First-principles data

the mean of r²SCAN and BEEF-vdW run on oxygen on a monolayer of Re on Rh on Re(0001) (remark: may be unconverged) finished: adsorbate-induced work function change at 1/4 ML = -0.11 eV
r²SCAN run on oxygen on Be(0001) at -4.9% strain (remark: may be unconverged) finished: adsorbate-induced work function change at 1/4 ML = 0.47 eV
r²SCAN run on oxygen on a monolayer of Re on Ir on Re(0001) at -2% strain (remark: may be unconverged) finished: adsorbate-induced work function change at 1/4 ML = -0.15 eV
r²SCAN run on O-covered Ni–Cu–Ni(111) surface under a strain of +2% (remark: may be unconverged) finished: adsorbate-induced work function change at 1/4 ML = 0.50 eV